At the PBEsol+D3(BJ) level, C22H8S6 (P-1, No. 2) (at 1 GPa) shows a hole mass (harmonic mean over directions) of 2.530 m_e.

At the AK13 level, C30H18 (C2/c, No. 15) (at 2 GPa) shows a hole mass (harmonic mean over directions) of 1.859 m_e.

According to LDA, CaNbNO2 (I4/mcm, No. 140) has a hole mass (harmonic mean over directions) of 0.392 m_e.

According to GGA-PBEsol, ErSb2O4Cl (P4/mmm, No. 123) (remark: doubtful) has a hole mass (harmonic mean over directions) of 2.552 m_e.